Computed values

## a-Al₂O₃ with a surface OH coverage of 7.2 per nm², reaction [C2H5O]* + HfCl4 → Cl* + [C2H5O]HfCl3 at a full inhibitor layer of ethanol (bound by EtOH + OH* → C2H5O* + H2O; 5.4 per nm²), 1.11 nm² cell, gas at 10 Pa
transition-state theory on HSE06-D3(BJ)//r²SCAN+rVV10 results
remark: not checked against measurements; from a constrained structure, not a true saddle; one patch of a glass that a learned potential made; the slab has a lower form; with estimated vibrations
log10 of the net rate per site in s⁻¹, ignoring competing reactions (150 °C): 4.1
log10 of the net rate per site in s⁻¹, ignoring competing reactions (250 °C): 3.8
log10 of the net rate per site in s⁻¹, ignoring competing reactions (350 °C): 3.4

## pristine Cu(111), reaction [C4H9S]* + MoCl5 → Cl* + [C4H9S]MoCl4 at a full inhibitor layer of butanethiol (bound by BuSH → C4H9S* + ½ H2; 6.1 per nm²), 1.48 nm² cell, gas at 10 Pa
transition-state theory on rev-vdW-DF2//r²SCAN+rVV10 results
remark: not checked against measurements; a higher saddle may lie on the way; an inhibitor lifts off the surface, over an unknown barrier; from a constrained structure, not a true saddle; includes a rearrangement of the surface; the adsorbed precursor is ionized, so this holds only at about one per cell; the separated products may be too high; the top may be a constrained point on the way into the layer; with estimated vibrations
log10 of the net rate per site in s⁻¹, ignoring competing reactions (250 °C): -16.6
log10 of the net rate per site in s⁻¹, ignoring competing reactions (400 °C): -13.0
log10 of the net rate per site in s⁻¹, ignoring competing reactions (550 °C): -10.8

## pristine W(110), reaction [S]* + Mo(CO)6 → [S]Mo(CO)5* + CO at a full inhibitor layer of benzenethiol (bound by PhSH → C6H5* + S* + ½ H2; 2.0 per nm²), 1.48 nm² cell, gas at 10 Pa
transition-state theory on optB88-vdW//r²SCAN+rVV10 results
remark: not checked against measurements; from a constrained structure, not a true saddle; with estimated vibrations
log10 of the net rate per site in s⁻¹, ignoring competing reactions (150 °C): 0.7
log10 of the net rate per site in s⁻¹, ignoring competing reactions (250 °C): 0.1
log10 of the net rate per site in s⁻¹, ignoring competing reactions (350 °C): 0.4

## pristine Mo(110), reaction MoO2Cl2 → MoO2Cl* + Cl* at a full inhibitor layer of isopropanol (bound by iPrOH → C3H7O* + ½ H2; 3.9 per nm²), 1.54 nm² cell, gas at 10 Pa
transition-state theory on rev-vdW-DF2//r²SCAN+rVV10 results
remark: not checked against measurements; an upper limit; the inhibitors move aside, over an unknown barrier; with estimated vibrations
log10 of the net rate per site in s⁻¹, ignoring competing reactions (250 °C): 4.2
log10 of the net rate per site in s⁻¹, ignoring competing reactions (400 °C): 4.2
log10 of the net rate per site in s⁻¹, ignoring competing reactions (550 °C): 4.1

## clean (100)-oriented TiN surface, reaction SiMe3(NHSiMe3) → C6H18NSi2* + H* (by C-H scission, with the H going to the surface's N; SiMe3(NHSiMe3) = hexamethyldisilazane), 1.16 nm² cell, gas at 10 Pa
transition-state theory on rev-vdW-DF2//r²SCAN+rVV10 results
remark: this method missed its lab check on sticking probabilities; the product can fall back, so it assumes a further step that takes 1 s; with estimated vibrations
log10 of the net rate per site in s⁻¹, ignoring competing reactions (150 °C): -15.4
log10 of the net rate per site in s⁻¹, ignoring competing reactions (250 °C): -15.1
log10 of the net rate per site in s⁻¹, ignoring competing reactions (350 °C): -14.8
log10 of the net rate per site in s⁻¹, ignoring competing reactions (450 °C): -14.6

## amorphous SiO2 with 4.1 OH per nm², reaction O-H* + MoCl5 → O-MoCl4* + HCl at a full inhibitor layer of 1,3-diisopropylimidazol-2-ylidene (bound by IiPr + H* → C9H17N2*; 0.7 per nm²), 1.45 nm² cell, gas at 10 Pa
transition-state theory on rev-vdW-DF2//r²SCAN+rVV10 results
remark: not checked against measurements; an unconfirmed saddle; one patch of a glass that a learned potential made; the slab has a lower form; with estimated vibrations
log10 of the net rate per site in s⁻¹, ignoring competing reactions (250 °C): -3.8
log10 of the net rate per site in s⁻¹, ignoring competing reactions (400 °C): -0.4
log10 of the net rate per site in s⁻¹, ignoring competing reactions (550 °C): -0.5

## a-HfO₂ with a surface OH coverage of 6.7 per nm², reaction O-H* + Hf(OtBu)4 → O-Hf(OtBu)3* + tBuOH (Hf(OtBu)4 = tetrakis(tert-butoxo)hafnium) at a full inhibitor layer of trimethoxy(propyl)silane (bound by Si(nPr)(OMe)3 + H* → SiC5H13O2* + CH4O; 2.5 per nm²), 1.19 nm² cell, gas at 10 Pa
transition-state theory on rev-vdW-DF2//r²SCAN+rVV10 results
remark: not checked against measurements; crowded by its periodic images; from a constrained structure, not a true saddle; one patch of a glass that a learned potential made; the final products' energy is unknown; with estimated vibrations
log10 of the net rate per site in s⁻¹, ignoring competing reactions (150 °C): -55.9
log10 of the net rate per site in s⁻¹, ignoring competing reactions (250 °C): -46.8
log10 of the net rate per site in s⁻¹, ignoring competing reactions (350 °C): -40.6

## a-TiO₂ with a surface OH coverage of 4.1 per nm², reaction [C2H3O2]* + Ru(tmm)(CO)3 → [C2H3O2]Ru(tmm)(CO)2* + CO (Ru(tmm)(CO)3 = tricarbonyl(trimethylenemethane)ruthenium) at a full inhibitor layer of acetic acid (bound by AcOH + OH* → C2H3O2* + H2O; 4.1 per nm²), less one molecule per cell,, 1.46 nm² cell, gas at 10 Pa
transition-state theory on ωB97M-V//r²SCAN+rVV10 results
remark: not checked against measurements; an unconfirmed saddle; its electronic state is in doubt; one patch of a glass that a learned potential made; with estimated vibrations
log10 of the net rate per site in s⁻¹, ignoring competing reactions (150 °C): -13.6
log10 of the net rate per site in s⁻¹, ignoring competing reactions (250 °C): -11.3
log10 of the net rate per site in s⁻¹, ignoring competing reactions (350 °C): -9.6

## a-MoO₃ with 4.1 OH/nm² (Mo native oxide model), reaction O-H* + Si(nPr)(OMe)3 → O-Si(nPr)(OMe)2* + MeOH (Si(nPr)(OMe)3 = trimethoxy(propyl)silane), 1.46 nm² cell, gas at 10 Pa
transition-state theory on r²SCAN+rVV10 results
remark: this method missed its lab check on sticking probabilities; a lower path may exist; one patch of a glass that a learned potential made
log10 of the net rate per site in s⁻¹, ignoring competing reactions (150 °C): -3.2
log10 of the net rate per site in s⁻¹, ignoring competing reactions (250 °C): -3.3
log10 of the net rate per site in s⁻¹, ignoring competing reactions (350 °C): -3.4
log10 of the net rate per site in s⁻¹, ignoring competing reactions (450 °C): -3.4

## pristine Ru(0001), reaction MoO2Cl2 → MoOCl* + O* + Cl* (in which further bonds part too), 1.01 nm² cell, gas at 10 Pa
transition-state theory on r²SCAN+rVV10 results
remark: this method missed its lab check on sticking probabilities; a higher saddle may lie on the way; other bonds change too; the adsorbed molecule has a nearly broken bond; the product can fall back, so it assumes a further step that takes 1 s; the saddle may be that of another motion; with estimated vibrations
log10 of the net rate per site in s⁻¹, ignoring competing reactions (150 °C): 0.6
log10 of the net rate per site in s⁻¹, ignoring competing reactions (250 °C): 0.5
log10 of the net rate per site in s⁻¹, ignoring competing reactions (350 °C): 0.5
log10 of the net rate per site in s⁻¹, ignoring competing reactions (450 °C): 0.4

## NH₂/NH-terminated amorphous Si₃N₄ (4.3 NH₂/nm², 4.3 NH/nm²), reaction PhCOOH → C7H5O2* + H* (PhCOOH = benzoic acid), 1.16 nm² cell, gas at 10 Pa
transition-state theory on ωB97M-V//r²SCAN+rVV10 results
remark: r2SCAN+rVV10 missed its lab check on sticking probabilities; its edge-sharing tetrahedra may be unusually reactive; no saddle was found; one patch of a glass that a learned potential made; the product can fall back, so it assumes a further step that takes 1 s; the slab has a lower form
log10 of the net rate per site in s⁻¹, ignoring competing reactions (150 °C): 1.2
log10 of the net rate per site in s⁻¹, ignoring competing reactions (250 °C): -1.8
log10 of the net rate per site in s⁻¹, ignoring competing reactions (350 °C): -3.8
log10 of the net rate per site in s⁻¹, ignoring competing reactions (450 °C): -5.2

## amorphous Ta2O5 with 4.7 OH per nm², reaction Ru(PhEt)(Et-chd) → Ru(PhEt)* + Et-chd (Ru(PhEt)(Et-chd) = (1-ethyl-1,4-cyclohexadiene)(ethylbenzene)ruthenium), 1.27 nm² cell, gas at 10 Pa
transition-state theory on optB88-vdW//r²SCAN+rVV10 results
remark: r2SCAN+rVV10 missed its lab check on sticking probabilities; a lower path may exist; a structure isn't fully relaxed; one patch of a glass that a learned potential made; the saddle may be that of another motion; the slab has a lower form; with estimated vibrations
log10 of the net rate per site in s⁻¹, ignoring competing reactions (150 °C): -19.7
log10 of the net rate per site in s⁻¹, ignoring competing reactions (250 °C): -13.9
log10 of the net rate per site in s⁻¹, ignoring competing reactions (350 °C): -11.7
log10 of the net rate per site in s⁻¹, ignoring competing reactions (450 °C): -10.5

## monoclinic ZrO₂(-111), hydroxylated (4.5 bridging OH per nm²), reaction [C6H6N]* + Ru(tmm)(CO)3 → [C6H6N]Ru(tmm)(CO)2* + CO (Ru(tmm)(CO)3 = tricarbonyl(trimethylenemethane)ruthenium) at a full inhibitor layer of aniline (bound by aniline + OH* → C6H6N* + H2O; 2.3 per nm²), less one molecule per cell,, 1.33 nm² cell, gas at 10 Pa
transition-state theory on rev-vdW-DF2//r²SCAN+rVV10 results
remark: not checked against measurements; an unconfirmed saddle; the separated products may be too high; with estimated vibrations
log10 of the net rate per site in s⁻¹, ignoring competing reactions (150 °C): -14.9
log10 of the net rate per site in s⁻¹, ignoring competing reactions (250 °C): -12.0
log10 of the net rate per site in s⁻¹, ignoring competing reactions (350 °C): -10.1

## 2×1-reconstructed Si(100) with both atoms of each dimer terminated by one H apiece, reaction Si-H* + Hf(MeCp)2Me(OMe) → Si-Hf(MeCp)2Me* + MeOH (Hf(MeCp)2Me(OMe) = methoxo(methyl)bis(methylcyclopentadienyl)hafnium), 1.18 nm² cell, gas at 10 Pa
transition-state theory on ωB97M-V//r²SCAN+rVV10 results
remark: r2SCAN+rVV10 missed its lab check on sticking probabilities; a lower path may exist; the saddle may be that of another motion; with estimated vibrations
log10 of the net rate per site in s⁻¹, ignoring competing reactions (150 °C): -12.7
log10 of the net rate per site in s⁻¹, ignoring competing reactions (250 °C): -10.9
log10 of the net rate per site in s⁻¹, ignoring competing reactions (350 °C): -9.7
log10 of the net rate per site in s⁻¹, ignoring competing reactions (450 °C): -8.8